alpha-alumina, copper–lanthanum complex (Cu<sub>i</sub>–La<sub>Al</sub>), charge +1, atom: Cu with 6 O at 2.02 to 2.12 Å and 2 Al at 2.17 to 2.26 Å, part of the defect by HSE06 ΔSCF on r²SCAN geometries (remark: such values missed their lab check, which had only other elements) => Cu 2p binding energy minus that of copper substituting for aluminum in charge state -2 2.76 eV
decomposition of surface-bound CCO to surface-bound C2 and O on Rh(211) with 3.7 coadsorbed CHC per nm², simulation cell of 1.07 nm² in the surface plane by harmonic transition-state theory on RPBE//rev-vdW-DF2 (remark: the barrier may be too high, as the path starts above the reactants' lowest state; the layer rearranges into a higher form than its reference, and a lower one may exist) => lg(k<sub>fwd</sub>/s⁻¹) at 200 °C -18.3, lg(k<sub>fwd</sub>/s⁻¹) at 300 °C -13.0, lg(k<sub>fwd</sub>/s⁻¹) at 400 °C -9.3, base-10 logarithm of the per-site reverse rate constant in s⁻¹ at 300 °C and unit coverages 0.3
Dy2O3 (Ia-3), Li on Dy's site, on the 8a site with 6 O neighbours at a mean 2.28 Å by DD-RSH-CAM (remark: the carriers may be the host's own; a charge may not be stable; the host's gap may be too wide; 4f levels left out) => E(+2/+3) - E<sub>VBM</sub> 0.82 eV, E<sub>CBM</sub> - E(+2/+3) 5.91 eV
CF<sub>2</sub> on F/H-terminated AlN(10-10) (one F atop every surface Al, one H atop every surface N), coverage 1.08 per nm², reacted: CF3 (with F from the surface, on Al) by RPBE-D3//r²SCAN+rVV10 (remark: not checked against measurements; other products may be lower) => reaction energy for chemisorption from the gas, with reaction at the surface (negative = exothermic) -0.23 eV
gas-phase reaction Hf(CF3)(OMe)3 → Hf(OMe)3 + CF3 by a collision-limit estimate on CCSD(T)//PBE0-D3(BJ) (remark: not checked against measurements) => upper-bound log10 k(p→∞) at 200 °C, with k in s⁻¹ -17.1, upper-bound log10 k(p→∞) at 300 °C, with k in s⁻¹ -10.6, upper-bound log10 k(p→∞) at 400 °C, with k in s⁻¹ -6.1
Mn_5/θ-TaN(0001)-Ta (clean surface, Ta-terminated), lowest-energy flat-lying configuration by DFT-PBEsol => shortest Mn-Mn internuclear distance in the cluster 2.25 Å, shortest bond length to surface Ta 2.44 Å, sum of the Bader charges of the cluster atoms -0.78 e, sum of the Hirshfeld spin moments of the cluster atoms 12.9 μ_B, cluster/support interaction energy with the isolated cluster kept at its adsorbed geometry (positive for attraction) 14.09 eV
charge-compensated Al-doped tetragonal ZrO<sub>2</sub> (P42/nmc) with Al on 12.5% of cation sites and vacancies on 3.12% of O sites, ε<sub>xx</sub> = ε<sub>yy</sub> = 0% referred to the polar phase's (111) plane, this phase's own lowest-energy orientation, one SQS realization, Zr<sub>28</sub>Al<sub>4</sub>O<sub>62</sub> by r²SCAN+rVV10 (remark: the tetragonal cell is distorted, and is tetragonal only on average) => volume per cation 33.31 Å³, average in-plane normal stress, (σ<sub>1</sub> + σ<sub>2</sub>)/2, tension positive 2.0 GPa
gallium arsenide (GaAs), hydrogen–tin complex (H<sub>i</sub>–Sn<sub>Ga</sub>), charge +1, spin 1/2, about C3v symmetry, nucleus: Ga with 4 As at 2.45 to 2.47 Å, 4.09 Å from the atom with the most spin, mean of 3 alike by hybrid DFT (HSE06) (remark: this charge is never the stable one; the isotropic part lacks core polarization) => ⁶⁹Ga isotropic hyperfine coupling 23.0 MHz, b(⁶⁹Ga) (axial hf term, A∥ = a + 2b) 5.70 MHz
Ga<sub>2</sub>O<sub>3</sub> with an amorphous structure, Ga atom (bonded to 5 O; 3.87 Å from the defect) at an O vacancy (charge +2; the missing O was bonded to 3 Ga; nearest metals Ga at 2.4 Å, Ga at 2.7 Å, Ga at 2.8 Å, Ga at 3.0 Å and Ga at 3.0 Å) by DFT (r2SCAN) (remark: not checked against measurements; a learned potential made the glass; without the cell's charged background, about 0.2 eV higher per unit of positive charge; with the core hole its sign may differ) => Ga 1s BE shift (initial state only) vs. mean Ga BE of the defect-free film 0.09 eV, Ga 1s BE shift (initial state only, same atom, defective minus pristine) -0.07 eV
N on C's site with added H near the interface of SiO2 on the polar faces of 4H-SiC, 3.9 Å into the 4H-SiC from interface 1, the Si face, (0001), of 4H-SiC against SiO2 by DFT (r2SCAN) (remark: one site in one model; a metastable level in HSE06; the passivant doesn't stay bonded at the defect; its depth differs with its charge; the same calculation in HSE06 missed its lab check) => +2/+1 trap level above the valence band edge of 4H-SiC 1.26 eV
O vacancy near the interface of orthorhombic Hf<sub>0.5</sub>Zr<sub>0.5</sub>O<sub>2</sub>(100) on amorphous Al<sub>2</sub>O<sub>3</sub>, z = 4.2 Å into a-Al<sub>2</sub>O<sub>3</sub> (z = 0 at interface 1), bonding neighbors: 3 Al by DFT (r2SCAN) (remark: one site in one model; a metastable level in HSE06; not converged with the cell's size; a lower structure may be missing; the same calculation in HSE06 missed its lab check) => thermodynamic transition level (+2/+1) with respect to the valence band maximum of orthorhombic Hf<sub>0.5</sub>Zr<sub>0.5</sub>O<sub>2</sub> 3.07 eV
Cu (Fm-3m), adsorbed atomic Br on the (111) surface, unreconstructed, with the A step (close-packed, with a square microfacet), on the vicinal (557) surface with terraces 12.4 Å wide, one Br per 7.6 Å of step, with Br at the step, in an hcp hollow, bonded to 2 Cu of the step's edge and 1 Cu of the terrace by RPBE on rescaled PBEsol geometries (remark: not checked against measurements) => E − E(most stable terrace site) -0.28 eV
the reaction SiH3N(CH3)2* → SiH2N(CH3)2* + H* on Si-terminated Mo3Si(110) precovered with 17.7 Mo per nm², 1.35 nm² cell by harmonic transition-state theory on RPBE//rev-vdW-DF2 (remark: it may split as it lands; the saddle is mainly another motion than the bond's breaking; may be too fast, as any rise to the separated fragments isn't counted) => lg(k<sub>fwd</sub>/s⁻¹) at 200 °C 8.8, lg(k<sub>fwd</sub>/s⁻¹) at 300 °C 9.5, lg(k<sub>fwd</sub>/s⁻¹) at 400 °C 10.0
a-In–Ga–Zn–O with cation ratio In:Ga:Zn = 1:2:1, O atom (bonded to 2 Ga and 1 Zn; 2.95 Å from the defect) at interstitial H (charge +1; as a hydroxyl; nearest metals Ga at 2.5 Å, In at 2.7 Å, In at 3.0 Å, Zn at 3.0 Å and Ga at 3.1 Å) by HSE06 on r²SCAN geometries (remark: such values missed their lab check; a learned potential made the glass) => ¹⁷O NMR quadrupolar coupling parameter C_Q 5.09 MHz
bare zinc-blende ZnS(110), C atom (bonded to 3 H and N; one of 2 alike) of intact adsorbed SiMe3(NMe2), adsorption density 0.82 nm⁻² by r²SCAN+rVV10 => minimum bond distance r<sub>min</sub>(C–H) 1.09 Å, largest bond length d(C–H) 1.10 Å, bonded C–N distance 1.48 Å, vertical offset Δz from the highest non-H atom of the pre-adsorption surface 1.9 Å
hexagonal niobium disilicide (NbSi<sub>2</sub>) (P6<sub>2</sub>22, no. 180), silicon-site bismuth (Bi<sub>Si</sub>) by RPBE on r²SCAN geometries (remark: not checked against measurements) => solution energy of Bi relative to bulk Bi and bulk Si 2.97 eV
CdSe (P63mc), I on Se's site at the I2 stacking fault on (0001), charge +1, relative to its site in the bulk on the polar fault's lower-energy side by PBEsol on rescaled r²SCAN geometries (VASP) (remark: not checked against measurements; uncertain by about 0.01 eV from the potential step across the fault) => E<sub>site</sub> (cubic stacking, 0.4 Å from the fault midplane toward the anion face) 0.019 eV, E<sub>seg</sub> (cubic stacking, 3.1 Å from the fault midplane toward the cation face) 0.044 eV, relative energy of the site in a hexagonally stacked layer 4.0 Å from the fault centre towards the anion-terminated face 0.004 eV
gas-phase reaction Ti(OH)<sub>2</sub>F<sub>2</sub> + H<sub>2</sub>O → Ti(OH)<sub>3</sub>F + HF by ωB97M-V//ωB97X-D3(BJ) => Eckart tunneling correction factor for the highest transition state at 100 °C 1, Eckart tunneling correction factor for the highest transition state at 200 °C 1, Eckart tunneling correction factor for the highest transition state at 300 °C 1, Eckart tunneling correction factor for the highest transition state at 400 °C 1
Ge–Si bond cleavage in Ge(SiH<sub>3</sub>)<sub>2</sub>(OH)-SiH<sub>3</sub> (SiGe cluster model) by HF<sub>2</sub>⁻ and NH<sub>4</sub>⁺ in aqueous solution, microsolvated by 3 additional H2O, c(preassociated etchant) = 1 mol/L, direct path without an adduct by ωB97M-V/C-PCM//B3LYP-D4 (remark: this method missed its lab check; the change with temperature is unreliable; ωB97M-V's barriers for Ge and SiGe are far above those from measured etch rates) => decadic logarithm of the Eyring–Polanyi rate per bond in s⁻¹ at 80 °C with the pre-formed etchant complex at 1 mol dm⁻³ -11.9
amorphous In-Ga-Zn oxide (In:Ga:Zn = 1:4:1), O atom (bonded to 1 In, 1 Ga and 1 Zn; 3.29 Å from the defect) at interstitial H (charge -1; as H on metal; nearest metals Zn at 1.7 Å, Zn at 1.7 Å, Ga at 2.6 Å, Ga at 3.1 Å and In at 3.3 Å) by DFT (r2SCAN) (remark: not checked against measurements; a learned potential made the glass; usually not the lowest form at this charge; without the cell's charged background, about 0.2 eV higher per unit of positive charge; with the core hole its sign may differ) => O 1s BE shift (initial state only) vs. mean O BE of the defect-free film -0.10 eV, O 1s BE shift (initial state only, same atom, defective minus pristine) -0.08 eV
CH<sub>3</sub>CCH<sub>3</sub> on η2-CuAl(001) with mixed Al/Cu termination (cell axes ordered b < c < a) by rev-vdW-DF2 => q<sub>Bader</sub>(ads) -1.27 e, ΔΦ upon adsorption (1 adsorbate per 1.23 nm²) 0.07 eV, highest harmonic wavenumber of the adsorbate 2921 cm-1
silicon (Si), carbon–gold complex (C<sub>i</sub>–Au<sub>Si</sub>), total spin moment of 2 μB in the +1 charge state and 1 μB in the 0 charge state by DD-r²SCAN (remark: the same atoms are lower as another defect; the spin is unsure) => configuration coordinate displacement ΔQ for the +1/0 transition 1.41 amu^½ Å, peak atomic displacement for the +1/0 charge-state pair 0.09 Å
surface-hydroxylated m-ZrO<sub>2</sub>(-111) (4.5 OH_br/nm²), surface O atom (bonded to H and Zr, and to Mg of the adsorbate; 0.5 Å above the adsorbate-free surface's top heavy atom) beside intact adsorbed MgCp2, adsorption density 0.75 nm⁻² by r²SCAN ΔSCF on r²SCAN+rVV10 geometries (remark: its lab check passed, but had no case like this; partly dissociated, with a bond stretched by over 18%; a bond of the surface opens) => O 1s BE (vs. E<sub>vac</sub> of the adsorbate-free surface, one-point calibration to experiment) 536.12 eV, oxygen 1s core-electron binding energy shift (ΔCEBE) from the same level in the substrate 1.46 eV, initial-state contribution to the O 1s core-level shift relative to the substrate peak 0.28 eV, final-state component of the O 1s CLS (referenced to the substrate line) 1.18 eV
InAlP2 (P-4m2), C on P's site by hybrid DFT (HSE06) (remark: not checked against measurements) => q<sub>max</sub> (stable charge states) 0.00 e, q<sub>min</sub> (lowest stable charge state) -1 e
oxygen vacancy near the interface of silicon (001) with HfSiO<sub>4</sub>, 7.4 Å into a-HfSiO<sub>4</sub> from interface 2 (lower Si(001)/a-HfSiO<sub>4</sub> interface), site bonded to 1 Hf and 1 Si by DFT (r2SCAN) (remark: one site in one model; one charge is only metastable; the same calculation in HSE06 missed its lab check) => energy of the +1/0 charge transition level above the valence-band maximum of silicon -0.09 eV
Mo3Al (Pm-3n), dissolved Bi, rich limits set by the pure elements or spontaneous vacancies, ignoring other compounds by RPBE on r²SCAN geometries (remark: the same calculation in r2SCAN missed its lab check; this route is in doubt) => equilibrium activation energy for diffusion by the Mo vacancy mechanism, relative to its most stable site (Mo-rich limit) 6.92 eV, Q (V_Mo mechanism, equilibrium, Al-rich, from the most stable site) 5.39 eV
(0001) facet of hexagonal wurtzite ZnO hydroxylated to 5.6 bridging OH sites per nm², gain peak (mostly the bend of OH bonded to Hf and Zn) in the infrared difference spectrum (after less before, reacting groups only, field normal to the surface, 20 cm-1 line width) of the step O-H* + HfCl4 → O-HfCl3* + HCl, lateral cell size 1.1 nm² by r²SCAN+rVV10 (remark: such values missed their lab check in r2SCAN+rVV10; the slab has an unscreened polarization field; the product may have lower forms) => ν̃_harm 1301 cm-1
gaseous Ti(tBu)(OMe)3⁺, doublet, cation of: (tert-butyl)trimethoxotitanium by ωB97X-D3(BJ) => central atom–ligand distance d(Ti–C) 2.318 Å, central atom–ligand distance d(Ti–O) 1.745 Å, minimum bond angle θ(C–Ti–O) 105 deg, largest C–Ti–O bond angle 106 deg, O–Ti–O valence angle 113 deg
surface reaction CH<sub>3</sub>OH(ads) + Cl(ads) → CH<sub>3</sub>O(ads) + HCl(ads) on Mo(110) bearing 8.9 preadsorbed Cl per nm², simulation cell of 1.12 nm² in the surface plane by optB88-vdW//rev-vdW-DF2 (remark: not checked against measurements; the layer rearranges into a higher form than its reference, and a lower one may exist) => reaction energy with each species adsorbed separately -0.21 eV
aqueous-phase scission of the Si–Si bond in SiF<sub>3</sub>-SiF<sub>3</sub> (a molecular model of silicon) by HF, plus 3 explicit H2O, etchant conc. 1 M, proceeding associatively by ωB97M-V/SMD//B3LYP-D4 (remark: this method missed its lab check; no saddle was found, so a constrained structure stands in for it) => Gibbs free energy ΔG at 25 °C of the second transition state, in which the Si–Si bond breaks, referenced to infinitely separated reactants 24.0 kJ mol⁻¹
chromium-doped wurtzite GaN (4.17% of cation sites), 0 GPa, Ga<sub>46</sub>Cr<sub>2</sub>N<sub>48</sub> quasirandom supercell, single configuration by r²SCAN+rVV10 => ECN of Ga 4.0, mean bond length of gallium atoms 1.945 Å, ECN of Cr 4.0, mean bond length of chromium atoms 1.966 Å, ECN of N 4.0, mean bond length of nitrogen atoms 1.945 Å
a-In-Ga-O (cation ratio In:Ga = 1:2), In atom (bonded to 5 O at 2.06 to 2.22 Å), defect-free quenched configuration #5 by LAK on r²SCAN geometries (remark: such values missed their lab check, which had only other elements; a learned potential made the glass; the sign means little, as η is near 1) => indium-115 quadrupolar coupling C_Q -132 MHz